{"compound": "trigonal Ga3AlN4", "space_group": "P3m1", "system": "P-on-N substitution (PN) (site 1 of 4), 1 in 16", "method": "DFT (PBEsol)", "lattice constant a [Å]": 3.206, "c [Å]": 10.44, "mean dopant-site bond length (CN = 4) [Å]": 2.181, "ΔV_atom/V_atom [%]": 4.286}
{"compound": "MnPtSb", "system": "(110) film, about 11 Å thick", "method": "DFT (PBE)", "lattice constant a [Å]": 4.406, "unit-cell edge length b [Å]": 6.231, "mean distance to the closest neighbouring atom [Å]": 2.642, "separation of the outermost nuclei along the surface normal [Å]": 9.178}